Calculated properties

formula & system & method & remark & result \\
\hline
clean Cu(111) surface & reaction [C2H5S]* + Ru(EtCp)2 → EtCp* + [C2H5S]Ru(EtCp) (Ru(EtCp)2 = bis(ethylcyclopentadienyl)ruthenium) at a full inhibitor layer of ethanethiol (bound by EtSH → C2H5S* + ½ H2; 6.1 per nm²), supercell area of 1.48 nm² & optB88-vdW//r2SCAN+rVV10 & not checked against measurements; a higher saddle may lie on the way; a surface atom is drawn up, over an unknown barrier; an inhibitor lifts off the surface, over an unknown barrier; from a constrained structure, not a true saddle & E$_{TS}$ − E(separated reactants) 2.94 eV; activation energy E$_{a}$ referenced to the adsorbed state 3.56 eV \\
clean Ru(0001) surface & reaction Ru(tmm)(CO)3 → Ru(tmm)(CO)3* (between the inhibitors; Ru(tmm)(CO)3 = tricarbonyl(trimethylenemethane)ruthenium) at a full inhibitor layer of isopropanol (bound by iPrOH → C3H7O* + ½ H2; 3.8 per nm²), supercell area of 1.57 nm² & optB88-vdW//r2SCAN+rVV10 & not checked against measurements; the top may be a constrained point on the way into the layer & E$_{TS}$ − E(separated reactants) 0.87 eV; activation energy E$_{a}$ referenced to the adsorbed state 1.47 eV \\
a-Al$_{2}$O$_{3}$ slab with 7.2 surface OH per nm² & reaction O-[C3H9Si]* + MoO2Cl2 → O-MoO2Cl* + [C3H9Si]Cl at a full inhibitor layer of chlorotrimethylsilane (bound by SiMe3Cl + H* → SiC3H9* + HCl; 2.7 per nm²), less one molecule per cell,, supercell area of 1.11 nm² & ωB97M-V//r2SCAN+rVV10 & not checked against measurements; one patch of a glass that a learned potential made; the slab has a lower form & E$_{TS}$ − E(separated reactants) 0.20 eV; activation energy E$_{a}$ referenced to the adsorbed state 1.38 eV; energy of the adsorbed products relative to the separated reactants -0.69 eV; net reaction energy with reactants and products at infinite separation -0.16 eV \\
a-SiO$_{2}$ slab with 4.1 surface OH per nm² & reaction O-H* + Hf(MeCp)2Me(OMe) → O-Hf(MeCp)2(OMe)* + CH4 (Hf(MeCp)2Me(OMe) = methoxo(methyl)bis(methylcyclopentadienyl)hafnium) at a full inhibitor layer of bis(dimethylamino)dimethylsilane (bound by SiMe2(NMe2)2 + H* → SiC4H12N* + C2H7N; 2.1 per nm²), less one molecule per cell,, supercell area of 1.45 nm² & HSE06-D3(BJ)//r2SCAN+rVV10 & not checked against measurements; one patch of a glass that a learned potential made; the reference layer relaxed to a lower form; the slab has a lower form & E$_{TS}$ − E(separated reactants) 0.15 eV; activation energy E$_{a}$ referenced to the adsorbed state 1.17 eV; TS energy on the inhibited surface relative to that on the uninhibited surface, each at its best site 0.95 eV; energy of the adsorbed products relative to the separated reactants -2.30 eV; net reaction energy with reactants and products at infinite separation -2.15 eV \\
bilayer-stepped 4H-SiC(000$\bar{1}$), otherwise H-saturated & reaction SiH2(g) + CH3* → CH2(SiH3)* (insertion in a surface bond) at a surface Si atom at a step's edge, Si-H at a neighbouring site, 2.62 nm² periodic surface cell & RPBE//r2SCAN+rVV10 & not checked against measurements; a structure isn't fully relaxed & saddle-point energy relative to the separated reactants 0.80 eV \\
amorphous HfO2 with 6.7 OH per nm² & reaction O-H* + Hf(NMe2)4 → O-Hf(NMe2)3* + HNMe2 (Hf(NMe2)4 = tetrakis(dimethylamido)hafnium) at a full inhibitor layer of hexamethyldisilazane (bound by SiMe3(NHSiMe3) + H* → SiC3H9* + SiC3H11N; 2.5 per nm²), less one molecule per cell,, 1.19 nm² cell & r2SCAN+rVV10 & not checked against measurements; from a constrained structure, not a true saddle; one patch of a glass that a learned potential made; the top may be a constrained point on the way into the layer & E$_{TS}$ − E(separated reactants) -0.90 eV; TS energy on the inhibited surface relative to that on the uninhibited surface, each at its best site 1.15 eV \\
a-Ta$_{2}$O$_{5}$ slab with 4.7 surface OH per nm² & reaction [C4H12NSi]* + Ru(tmm)(CO)3 → [C4H12NSi]Ru(tmm)(CO)2* + CO (Ru(tmm)(CO)3 = tricarbonyl(trimethylenemethane)ruthenium) at a full inhibitor layer of bis(dimethylamino)dimethylsilane (bound by SiMe2(NMe2)2 + H* → SiC4H12N* + C2H7N; 3.1 per nm²), supercell area of 1.27 nm² & r2SCAN+rVV10 & not checked against measurements; an unconfirmed saddle; one patch of a glass that a learned potential made; the slab has a lower form & E$_{TS}$ − E(separated reactants) 1.39 eV; activation energy E$_{a}$ referenced to the adsorbed state 1.83 eV \\
clean W(110) surface & reaction HfCp(OMe)3 → Hf(C5H5)(OMe)2* + OMe* (HfCp(OMe)3 = (cyclopentadienyl)trimethoxohafnium) at a full inhibitor layer of acetic acid (bound by AcOH → C2H3O2* + ½ H2; 7.4 per nm²), supercell area of 1.48 nm² & r2SCAN+rVV10 & not checked against measurements; from a constrained structure, not a true saddle & E$_{TS}$ − E(separated reactants) 6.57 eV; activation energy E$_{a}$ referenced to the adsorbed state 7.15 eV; TS energy on the inhibited surface relative to that on the uninhibited surface, each at its best site 9.87 eV \\
clean Mo(110) surface & reaction MoCl5 → MoCl4* + Cl* at a full inhibitor layer of 1-hexyne (bound by BuCCH → C6H9* + ½ H2; 5.9 per nm²), supercell area of 1.54 nm² & r2SCAN+rVV10 & not checked against measurements; a structure isn't fully relaxed; the top may be a constrained point on the way into the layer & E$_{TS}$ − E(separated reactants) 1.99 eV \\
amorphous Si$_{3}$N$_{4}$ film surface with NH$_{2}$ and NH site densities of 4.3 and 4.3 nm⁻², respectively & reaction [C3H6Cl2Si]H* + RuO4 → [C3H6Cl2Si]ORuO2(OH)* at a full inhibitor layer of trichloro(propyl)silane (bound by Si(nPr)Cl3 + H* → SiC3H7Cl2* + HCl; 2.6 per nm²), less one molecule per cell,, supercell area of 1.16 nm² & rev-vdW-DF2//r2SCAN+rVV10 & not checked against measurements; from a constrained structure, not a true saddle; its edge-sharing tetrahedra may be unusually reactive; one patch of a glass that a learned potential made; the slab has a lower form & E$_{TS}$ − E(separated reactants) 0.57 eV; activation energy E$_{a}$ referenced to the adsorbed state 0.98 eV \\
amorphous HfSiO4 & reaction Si-O + H2 → Si-H + H-O of one molecule with one Si-O bond, at one 1.59 Å bond picked for a low transition state, with the attacked Si bonded to 4 O, and the leaving O to 1 Si and 1 Hf at an angle of 103° to the bond & PBE0-D3(BJ) on r2SCAN+rVV10 geometries & barely checked against measurements; a learned potential made the glass; probably about 0.2 eV too low, to judge by coupled cluster on molecules; the search is unsure in glasses with a metal; the attacked bond doesn't fully break & reaction barrier measured from the free molecule and the empty glass 1.54 eV; activation energy relative to the molecule's lowest-energy state next to the bond 1.54 eV \\
hydroxylated monoclinic ZrO2(-111), with 4.5 bridging OH per nm² & reaction O-[C3H9Si]* + Zr(NMe2)4 → O-Zr(NMe2)3* + [C3H9Si]NMe2 (Zr(NMe2)4 = tetrakis(dimethylamido)zirconium) at a full inhibitor layer of (dimethylamino)trimethylsilane (bound by SiMe3(NMe2) + H* → SiC3H9* + C2H7N; 3.0 per nm²), 1.33 nm² cell & optB88-vdW//r2SCAN+rVV10 & not checked against measurements; a higher saddle may lie on the way; from a constrained structure, not a true saddle & E$_{TS}$ − E(separated reactants) 2.75 eV; activation energy E$_{a}$ referenced to the adsorbed state 3.68 eV \\
a-C:H with 36 at.% H (modeled as C$_{96}$H$_{54}$) & reaction C=C + H2O → C(OH)-CH of one molecule with one C=C bond, at one 1.34 Å bond picked for a low transition state, with the attacked C bonded to 3 C, and the double bond's other C to 1 H and 2 C at angles of 116° and 128° to the bond & r2SCAN+rVV10 & barely checked against measurements; the glass is a bond-switching model; probably about 0.2 eV too low, to judge by coupled cluster on molecules & reaction barrier measured from the free molecule and the empty glass 1.39 eV; activation energy relative to the molecule's lowest-energy state next to the bond 1.80 eV \\
clean C54-TiSi$_{2}$(001) & reaction Si(nPr)(OMe)3 → C6H15O3Si* + H* (by C-H scission; Si(nPr)(OMe)3 = trimethoxy(propyl)silane), supercell area of 1.57 nm² & optB88-vdW//r2SCAN+rVV10 & r2SCAN+rVV10 missed its lab check on barriers; the slab has a lower form & E$_{TS}$ − E(separated reactants) -0.99 eV \\
Cu$_{2}$O(100) with 5.6×10¹⁴ cm⁻² bridging OH (copper native oxide model) & reaction [C6H6N]* + Ru(EtCp)2 → EtCp* + [C6H6N]Ru(EtCp) (Ru(EtCp)2 = bis(ethylcyclopentadienyl)ruthenium) at a full inhibitor layer of aniline (bound by aniline + OH* → C6H6N* + H2O; 4.2 per nm²), less one molecule per cell,, supercell area of 1.43 nm² & r2SCAN+rVV10 & not checked against measurements; a surface atom is drawn up, over an unknown barrier; from a constrained structure, not a true saddle & E$_{TS}$ − E(separated reactants) 3.99 eV; activation energy E$_{a}$ referenced to the adsorbed state 4.80 eV \\
amorphous Si2N2O & reaction Si-N + H2O → Si-OH + H-N of one molecule with one Si-N bond, at one 1.75 Å bond picked as typical, with the attacked Si bonded to 4 N, and the leaving N to 3 Si at angles of 109° and 121° to the bond & PBE0-D3(BJ) on r2SCAN+rVV10 geometries & barely checked against measurements; a learned potential made the glass; probably about 0.2 eV too low, to judge by coupled cluster on molecules; the attacked bond doesn't fully break & reaction barrier measured from the free molecule and the empty glass 2.04 eV; activation energy relative to the molecule's lowest-energy state next to the bond 2.33 eV \\